1. Mg2SnSe4 (magnesium tin selenide) (Fd-3m), -0.8% equibiaxial strain in (001): MS0 atomic volume 24.7 A^3/atom
2. CaCrCoC2 (calcium chromium cobalt carbide) (I-4m2): MS-PBEl net spin moment 0.28 μ_B/atom
3. cesium hexafluoroosmate(V) (R-3m): r2SCAN+SOC largest local magnetic moment (spin contribution) 2.218 μB, maximum absolute local orbital moment 0.105 μB
4. PtAlNi intermetallic (P3m1): N12 electronic density of states near the Fermi level (within about 0.2 eV) 0.712 states/eV per atom